Computed values

Compound & Symmetry & System & Method & Theoretical band gap E$_g$ [eV] \\
\hline
Ca$_8$Ta$_{11}$VO$_{38}$ & P2, No. 3 & spin polarisation off & r2SCANh & 3.42 \\
NbBr$_4$Cl & P$\bar{1}$, No. 2 & - & r2SCAN+rVV10 & 1.81 \\
Cd$_4$ZnSe$_5$ & R3m, No. 160 & - & HSE06 & 1.52 \\
TlCdHfF$_7$ & Cmcm, No. 63 & - & r2SCAN & 5.59 \\